First-principles data

Calculations on GaIn2P3 (Imm2) with MS2 yield a calculated band gap of 1.4 eV.
With HSE06+D3, we obtain for Ca2In2S5 (P-3m1) (+1.6% (0001) biaxial strain, out-of-plane dimension fixed) a calculated band gap of 1.6 eV.
With HSE06, we obtain for CdPb6STe6 (R3m) (biaxial ε_∥ = +0.75%, (0001) plane) a calculated band gap of 1.0 eV.
With HLE16, we obtain for ordered Hg0.5Cd0.5S0.5Se0.5 (R3m) a calculated band gap of 1.0 eV.
With HSE06, we obtain for Ti2CSi (P63/mmc) (+1% biaxial strain in the (0001) plane) a calculated band gap of 0.0 eV.
With HSE06, we obtain for Mg5Te6Zn (P31m) a calculated band gap of 3.1 eV.
With r²SCAN, we obtain for B2GaLa2N2Ni (P-4m2) a calculated band gap of 0.0 eV.
Calculations on ordered CaSi0.5Ge0.5O3 (Fm-3m) (at the lattice parameters of Sr2SiGeO6) with HSE06 yield a calculated band gap of 3.1 eV.